Within r2SCAN, without spin-orbit coupling, averaged at 300 K, over all directions, Y18Cu6TiSi5S42 (R3) is found to have an avg. mh* of 1.66 m₀.
Within r2SCAN0, Zr15VO32 (P1) is found to have a ρ of 6.09 g/cm3 and an energy above the lowest-energy combination of other phases of 35 meV/atom.
Within r2SCAN+rVV10, K2TeOF4 (Cmcm) is found to have a net spin moment of 0.00 μB/atom.
Within r2SCAN, C2 N3 Ti8 (R-3m) is found to have a compression modulus of 199 GPa.
When ZnSiAs2 (I-42d) is measured, the band gap is 1.75 eV. Within an optimally tuned hybrid with spin-orbit coupling, chalcopyrite ZnSiAs2 (I-42d) is found to have a theoretical bandgap energy of 1.77 eV.
Within r2SCAN+rVV10, Bi1 Hg1 P1 (P3m1) is found to have an elastic shear modulus of 15 GPa and a Young's modulus of 39 GPa.
Within r2SCAN, NdInO3 (Pnma) is found to have an E_f of -2.77 eV atom⁻¹.
A (11-2) slab of Pt7 Rh16 Ru1 (Cm) was studied in r2SCAN, where its surface formation energy equals 2.47 J/m².
Within r2SCAN+rVV10, S3 Si1 Th4 (I4/mmm) is found to have an average volume per atom of 24.3 Å³ per atom.
Within PBEsol, Cd1 Dy4 (I4/mmm) is found to have a compression modulus of 49 GPa.
zincblende AlP (spin-paired calculation) was studied in r2SCAN+rVV10, where its average volume per atom equals 20.5 Å³ per atom.
Within r2SCAN+U, a (10-17) slab of Ni1 O3 Sn1 (R-3) is found to have a surface formation energy of 1.19 J/m².
Within r2SCAN, Ba2 La1 O6 Ru1 (C2/m) is found to have a net spin moment of 0.00 μB/atom.
Nb3WMo6 (P21/m) was studied in r2SCAN, where its net spin moment equals 0.00 μB/atom.
Within r2SCAN+rVV10, MnPdF6 (R-3) is found to have a maximum atomic magnetic moment μ_max of 2.37 Bohr magnetons, a magnetization of 0.12 T and a magnetic energy difference ΔE = E_other − EFM (lowest-energy other order) of -27 meV per magnetic atom.
Bi3 O2 Se3 (I4/mmm) was studied in HSE06 with spin-orbit coupling, where its theoretical bandgap energy equals 0.38 eV.
LaRhGe (Pnma) was studied in r2SCAN, where its average volume per atom equals 20.4 Å³ per atom.
Within r2SCAN, Fe10 Sc1 Si2 (Immm) is found to have an elastic shear modulus of 87 GPa and a Young's modulus of 218 GPa.
Within r2SCAN, InRh2S4 (Fd-3m) is found to have a compression modulus of 83 GPa.
Within r2SCAN, Nd2O2Se (P-3m1) is found to have an energy separation to the next conduction band at the CBM of 2.37 eV, a minimum splitting between the top two valence bands near the VBM of 0.00 eV, an effective hole mass mh* along the direction of smallest mass of 0.64 m₀, a maximum eigenvalue of the hole effective-mass tensor of 3.16 m₀, an energy separation between the VBM and the opposite-spin valence band edge of 0.00 eV and an energy separation between the highest and second-highest valence bands at the VBM k-point of 0.00 eV.
Within r2SCAN, Be1 Pu2 Si3 (Fmmm) is found to have a ρ of 8.72 g/cm3, an energy above the lowest-energy combination of other phases of -19 meV/atom, a cohesive energy of 4.65 eV atom⁻¹ and a N(EF) of 0.50 per eV per atom.
Within r2SCAN, O4 Y2 (C2/m) is found to have an electron density-of-states effective mass of 2.16 m₀, a hole DOS mass of 4.76 m₀, a minimum interband spacing to the next-higher band over near-edge electron states of 0.52 eV, an electron effective mass in the lightest direction of 0.68 m₀, a maximum directional electron effective mass of 8.96 m₀ and an energy of the lowest opposite-spin conduction state above the conduction band minimum of 0.00 eV.
A (102) slab of Cu1 In1 Mg2 Te4 (I-42m) was studied in r2SCAN+rVV10, where its surface formation energy equals 0.48 J/m².
Within r2SCAN, Ta24W7Sb (Fmmm) is found to have an average volume per atom of 17.6 Å³ per atom.
A neutral missing Cu atom in Cu1 Te1 Y4 (Pnma) was studied in r2SCAN+rVV10, where its change in net spin moment caused by a single vacancy equals -1.41 Bohr magnetons.
Mg2 O9 V4 (C2/c) was studied in r2SCAN, where its net spin moment equals 0.40 μB/atom.
Within r2SCAN, Ca4 Ge1 N4 (P21/c) is found to have an E_f of -0.99 eV atom⁻¹.
Within r2SCAN, Co1 Fe14 Mo1 (Cmmm) is found to have a ρ of 8.22 g/cm3, an energy above the lowest-energy combination of other phases of 53 meV/atom, a cohesive energy of 4.71 eV atom⁻¹ and a N(EF) of 0.65 per eV per atom.
A (112) slab of Ca1 Nd2 Te4 (I-42d) was studied in r2SCAN+rVV10, where its surface formation energy equals 0.60 J/m².
Ni4ZnGa3 (R3) was studied in r2SCAN, where its rms group velocity of electrons at the Fermi energy equals 4.08 10⁵ m/s, its unscreened plasma frequency along a equals 4.60 eV, its plasma frequency for light polarized along b equals 4.60 eV and its ħω_p,c equals 4.53 eV.
Br8 Cd1 K6 (Fm-3m) was studied in r2SCAN+rVV10, where its net spin moment equals 0.00 μB/atom.
wolframite-type MgWO4 was studied in NEVPT2, where its E(³T_2) of Ni²⁺ equals 0.933 eV, its Ni²⁺ ³T_1(F) absorption band energy equals 1.62 eV and its energy of the ³T_1(³P) absorption band of Ni²⁺ equals 3.26 eV.